1. an extra Cr atom in hydrogenated amorphous silicon nitride (SiN:H) with 20% H, charge +1, mean over cells' lowest sites: r2SCAN (remark: the glass is a bond-switching model; the guest binds to a flaw of the glass in some cells) net atomic charge of Cr from Bader analysis 1.34 e, N↑ − N↓ 3.5 Bohr magnetons